First-principles data

We ran DFT-HSE06 on CaGa2P2 (R-3m, rhombohedral) and found that its computed least direct gap is 1.38 eV and its computed band gap with spin-orbit coupling is 0.67 eV.
We ran r2SCAN+rVV10 on C4H8Cl3MnN (Cmc21, orthorhombic) and found that its computed least direct gap is 3.56 eV.
We ran DFT-HSE06 on BaBiF5 (Pbcm, orthorhombic) and found that its computed least direct gap is 6.95 eV, its computed band gap with spin-orbit coupling is 6.31 eV and its computed least direct gap with spin-orbit coupling is 6.35 eV.
We ran DFT-HSE06 on Sn(AsO4)(OH) (P-1) and found that its computed least direct gap is 4.52 eV, its computed band gap with spin-orbit coupling is 4.52 eV and its computed least direct gap with spin-orbit coupling is 4.52 eV.
We ran DFT-HSE06 on AcMn3Cr4O12 (Im-3, cubic) and found that its computed least direct gap is 3.35 eV and its computed band gap with spin-orbit coupling is 3.33 eV.
When YFeCrO5 (P21/c, monoclinic) is calculated with r2SCAN+U, the computed least direct gap is 0.82 eV.
We ran r2SCAN+U on Co7O2(AsO6)(AsO4) (Imma, orthorhombic) and found that its computed least direct gap is 2.03 eV.
We ran DFT-HSE06 on FrSm(SeO4)2 (P-3) (remark: 4f levels left out) and found that its computed least direct gap is 6.14 eV, its computed band gap with spin-orbit coupling is 6.08 eV and its computed least direct gap with spin-orbit coupling is 6.08 eV.
When KBCF6 (P21/c, monoclinic) is calculated with DFT-HSE06, the computed least direct gap is 9.23 eV and the computed band gap with spin-orbit coupling is 9.19 eV.
When PuHfF6 (Fm-3m, cubic) is calculated with DFT-HSE06, the computed least direct gap is 0.61 eV.
When CsRa2Co2F9 (R3m, rhombohedral) is calculated with DFT-HSE06, the computed least direct gap is 5.21 eV and the computed band gap with spin-orbit coupling is 5.16 eV.
When YAg2ScO4 (P-3m1, trigonal) is calculated with DFT-HSE06, the computed least direct gap is 4.27 eV and the computed band gap with spin-orbit coupling is 3.67 eV.
When HgSbI (C2/m, monoclinic) is calculated with DFT-HSE06, the computed least direct gap is 1.74 eV, the computed band gap with spin-orbit coupling is 1.25 eV and the computed least direct gap with spin-orbit coupling is 1.62 eV.
We ran DFT-HSE06 on Tl2PbNpS4 (P2/m, monoclinic) and found that its computed least direct gap is 1.42 eV.
When CuPdSbSe3 (P212121, orthorhombic) is calculated with DFT-HSE06, the computed least direct gap is 1.10 eV, the computed band gap with spin-orbit coupling is 1.02 eV and the computed least direct gap with spin-orbit coupling is 1.04 eV.
When Na2Al(OH)4Cl (P4/nmm, tetragonal) is calculated with DFT-HSE06, the computed least direct gap is 6.48 eV and the computed band gap with spin-orbit coupling is 6.48 eV.